Computed values

[optB88-vdW//rev-vdW-DF2] surface step Si₃H₈(ads) → SiH₃SiH₂SiH₂(ads) + H(ads) on CsCl-structured RuSi(110) with mixed Ru/Si termination (remark: the same calculation in rev-vdW-DF2 missed its lab check; the surface itself rearranges; it probably has a faster way to split): apparent activation energy relative to the gas-phase reactant = -2.83 eV
[r2SCAN+rVV10//rev-vdW-DF2] the reaction RuO2* → RuO* + O* on Ru(0001) precovered with 5.9 N per nm², 1.02 nm² cell (remark: the same calculation in rev-vdW-DF2 missed its lab check on clean surfaces' barriers; any barrier to entering the layer is left out): apparent activation energy relative to the gas-phase reactant = -3.88 eV
[RPBE//rev-vdW-DF2] the reaction cyclo[CH(CH2CH3)CH2CH2CH2CH2]* → cyclo[C(CH2CH3)CH2CH2CH2CH2]* + H* on Mo(110): apparent activation energy relative to the gas-phase reactant = 1.61 eV
[RPBE//rev-vdW-DF2] the reaction Zn(C2H5)(hfac)* → Zn(hfac)* + C2H5* on Ir(111), hfac: hexafluoroacetylacetonate: apparent activation energy relative to the gas-phase reactant = 0.22 eV